Computed values

When a surface Co atom (bonded to 9 Co, and to N of the adsorbate; 0.2 Å above the adsorbate-free surface's top heavy atom) beside intact adsorbed NH3 on bare Co(0001) (coverage 1.19 per nm²) is calculated with r2SCAN ΔSCF on r2SCAN+rVV10 geometries (remark: its calibration, in a metal, may not carry over; about the mean of a spin-split line), the Co 2p3/2 core-level binding energy (CLBE, Fermi-level reference, aligned to one measured peak) is 778.34 eV.

We ran RPBE ΔSCF on r2SCAN+rVV10 geometries on a surface Co atom (bonded to 7 Si, and to Al of the adsorbate; 0.5 Å below the adsorbate-free surface's top heavy atom) beside reacted AlMeCl2 (split into AlCl2 (on Co) and CH3 (on Si)) on bare CoSi2(111), ending in a Si-Co-Si trilayer (coverage 0.91 per nm²) (remark: its lab check passed, but had no case like this; its calibration, in a metal, may not carry over; other products may be lower) and found that its Co 2p3/2 core-level binding energy (CLBE, Fermi-level reference, aligned to one measured peak) is 778.54 eV.